Calculated properties

We ran DFT-r2SCAN on hexagonal Os [P6₃/mmc, No. 194] ([101̄0] tensile deformation with full transverse and shear relaxation) (remark: past the first instability in r2SCAN) and found that its distance between the Os-Os neighbours that the load stretches most (at 15% tensile strain) is 3.040 Å, its distance between the Os-Os neighbours that the load stretches most (at 17.5% tensile strain) is 3.093 Å and its distance between the Os-Os neighbours that the load stretches most (at 20% tensile strain) is 3.146 Å.